First-principles data

## germanium, substitutional Ru impurity, expt. lattice, Q = 0
DFT-r2SCAN results
remark: such values missed their lab check; one k-point can split like atoms by about 0.3 eV
initial-state Ge 2p core-level binding-energy shift relative to the perfect crystal, averaged over 4 atoms 2.4 Å from the defect center: -0.36 eV
initial-state Ge 2p core-level binding-energy shift relative to the perfect crystal, averaged over 12 atoms 4.0 Å from the defect center: -0.05 eV
initial-state chemical shift of the germanium 2p binding energy for one atom 4.7 Å from the centre of the defect, referenced to the perfect lattice: -0.06 eV